Simulation summary

Formula & System & Theory & Mean linear lattice strain if the cell were freed [%] & Linear lattice strain per dopant density [Å³] \\
\hline
crystalline silicon (Fd-3m) with 7.7×10²⁰ cm⁻³ of sulfur impurities occupying 1.56% of the lattice sites & periodic array of neutral dopants, at the undoped r2SCAN lattice & r2SCAN & -0.038 & -0.49 \\